We ran r²SCAN on MgSc2S3 (P-3m1) and found that its elastic modulus c11 is 158 GPa, its elastic modulus c12 is 64.2 GPa, its elastic modulus c13 is 61.5 GPa, its elastic modulus c33 is 166 GPa, its elastic modulus c44 is 69.3 GPa and its elastic modulus c14 is 18.4 GPa.
When Ti5WC6 (C2/m) is calculated with r²SCAN, the elastic modulus c44 is 223 GPa, the elastic modulus c55 is 221 GPa, the elastic modulus c66 is 213 GPa, the elastic modulus c15 is -12.9 GPa, the elastic modulus c25 is 13.5 GPa and the elastic modulus c35 is 0.0 GPa.
When CaFeIrP2 (I-4m2) is calculated with r²SCAN, the elastic modulus c11 is 225 GPa, the elastic modulus c12 is 49.3 GPa, the elastic modulus c13 is 47.4 GPa, the elastic modulus c33 is 88.4 GPa, the elastic modulus c44 is 71.5 GPa and the elastic modulus c66 is 28.2 GPa.
When Y10RuAl3 (P6_3/mmc) is calculated with r²SCAN, the elastic modulus c11 is 79.1 GPa, the elastic modulus c12 is 40.6 GPa, the elastic modulus c13 is 38.0 GPa, the elastic modulus c33 is 98.6 GPa and the elastic modulus c44 is 33.2 GPa.
When La2AuZn2 (C2/m) is calculated with r²SCAN, the elastic modulus c46 is 5.3 GPa.
When V3O2F5 (Immm) is calculated with r²SCAN+U, the elastic modulus c11 is 111 GPa, the elastic modulus c12 is 17.1 GPa, the elastic modulus c13 is 21.2 GPa, the elastic modulus c22 is 148 GPa, the elastic modulus c23 is 59.9 GPa and the elastic modulus c33 is 71.1 GPa.
When In15SnO24 (R-3) is calculated with r²SCAN, the elastic modulus c15 is 0.7 GPa.
When Sb4SiTe7 (P-3m1) is calculated with r²SCAN+rVV10, the elastic modulus c11 is 83.2 GPa, the elastic modulus c12 is 18.5 GPa, the elastic modulus c13 is 19.8 GPa, the elastic modulus c33 is 38.9 GPa, the elastic modulus c44 is 24.1 GPa and the elastic modulus c14 is 11.6 GPa.
When CaVSi2O7 (C2) is calculated with r²SCAN+U, the elastic modulus c46 is 16.8 GPa.
When Ni3Pt2Al4 (C2/m) is calculated with r²SCAN, the elastic modulus c46 is -4.1 GPa.
When Ti2V2Mo (C2/m) is calculated with r²SCAN, the elastic modulus c11 is 210 GPa, the elastic modulus c12 is 67.2 GPa, the elastic modulus c13 is 97.0 GPa, the elastic modulus c22 is 221 GPa, the elastic modulus c23 is 94.9 GPa and the elastic modulus c33 is 208 GPa.
We ran r²SCAN on NiZn4 (I4/m) and found that its elastic modulus c11 is 176 GPa, its elastic modulus c12 is 83.8 GPa, its elastic modulus c13 is 112 GPa, its elastic modulus c33 is 152 GPa, its elastic modulus c44 is 79.5 GPa and its elastic modulus c66 is 63.8 GPa.